Computed values

| compound | symmetry | theory | density of states N(E) averaged over approximately E_F ± 0.2 eV [states/eV per atom] |
|---|---|---|---|
| TaMo5 | P4/mmm | MS-PBEl | 0.533 |